Calculations on orthorhombic silver magnesium telluride (AgMgTe2) in Amm2 with r2SCAN+rVV10 yield a ħω_p (intraband, unscreened) of 3.52 eV, a minimum unscreened ħω_p over polarizations of 1.76 eV, a lowest plasmon energy of 2.34 eV, a width of the transparent region above the plasmon frequency of 0.00 eV, a solar absorptance at zero transmittance of 61 % and a light transmittance τv of a 10 nm layer of 79 %. With r2SCAN, we obtain for CaPt3Al2 in P6/mmm an atomic volume of 17.6 Å^3/atom. Calculations on rhombohedral rubidium potassium zinc arsenide (Rb2K2ZnAs2) in R-3m with r2SCAN+rVV10 yield an effective mass of electrons of 0.27 m₀. With r2SCAN, we obtain for orthorhombic intermetallic CaCuZn in Pnma a B0 of 57 GPa.